{"compound": "potassium silver thorium sulfide K₂Ag₂ThS₄", "space_group": "No. 12", "system": "-0.8% [100] uniaxial strain", "method": "TASK", "computed smallest direct gap [eV]": 2.712}
{"compound": "magnesium zinc cobalt oxide Mg₂ZnCo₂O₅", "space_group": "No. 44", "method": "r2SCAN+rVV10", "volume [Å³/atom]": 11.7}
{"compound": "Rh₂YB₂C", "space_group": "No. 139", "method": "DFT (r2SCAN)", "resistivity times mean free path, ρλ (along c) [10⁻¹⁶ Ω m²]": 15.20}
{"compound": "copper tin tungsten sulfide Cu₆SnWS₈", "space_group": "No. 216", "method": "r2SCAN+SOC", "energy of formation [eV/atom]": -0.51}
{"compound": "cadmium zinc selenide Cd₃Zn₄Se₇", "space_group": "No. 160", "system": "biaxially strained by -2% in the (0001) plane", "method": "DFT (r2SCAN)", "remark": "without LO-TO splitting", "top optical phonon [cm-1]": 245}
{"compound": "zinc-blende ZnS", "space_group": "No. 216", "system": "biaxially strained by -3% in the (111) plane", "method": "hybrid DFT (HSE06)", "computed smallest direct gap [eV]": 3.411, "measured": "unstrained ZnS (β, F-43m): band gap 3.6 eV (0 K)"}
{"compound": "Bi₃S₃O₂", "space_group": "No. 139", "system": "+1.5% [100] uniaxial strain", "method": "r2SCAN+D3(BJ)", "computed band gap [eV]": 0.37}
{"compound": "AlNaAsH", "space_group": "No. 186", "system": "+2% [112̄0] uniaxial strain", "method": "DFT (r2SCAN)", "mean transverse strain [%]": -0.514}
{"compound": "Sc3Pd2Au", "space_group": "P4/mmm", "method": "hybrid DFT (HSE06)", "energy of formation [eV/atom]": -0.98}
{"compound": "SrSbPO6", "space_group": "P312", "system": "on the lattice of SrSbAsO6", "method": "DFT (r2SCAN)", "mean distance to the nearest neighbour [Å]": 1.875, "mean distance from the P site to its 6 nearest neighbours [Å]": 1.752}
{"compound": "lanthanum ruthenium copper boride LaRuCuB₂", "space_group": "No. 119", "method": "vdW-DF", "density of states within about 0.2 eV of the Fermi level [states/eV per atom]": 0.535}
{"compound": "ordered Ge₀.₆Si₀.₄", "space_group": "No. 166", "method": "Tersoff (force field)", "remark": "without LO-TO splitting", "top optical phonon [cm-1]": 501}
{"compound": "Mg-Y-Al-In compound Mg₃Y₆Al₂In", "space_group": "No. 71", "method": "DFT-PBEsol", "lowest optical phonon at the zone centre (negative if imaginary) [cm⁻¹]": 50.47}
{"compound": "potassium thallium tantalum selenide K₂TlTaSe₄", "space_group": "No. 121", "system": "biaxially strained by -1.2% in the (001) plane", "method": "DFT (r2SCAN)", "volume [Å³/atom]": 31.5}
{"compound": "PtSnS₂Se₂", "space_group": "No. 164", "system": "biaxially strained by -1% in the (0001) plane", "method": "r2SCAN+rVV10", "computed smallest direct gap [eV]": 1.577}
{"compound": "Rb₂Cs₂OBr₂", "space_group": "No. 139", "method": "SevenNet-0 (machine-learned potential)", "shear modulus (Hill average) [GPa]": 2.60, "Young's modulus (Hill average) [GPa]": 7.28, "elastic constant C11 [GPa]": 24.15, "elastic constant C12 [GPa]": 6.77, "elastic constant C13 [GPa]": 8.07, "elastic constant C33 [GPa]": 17.56}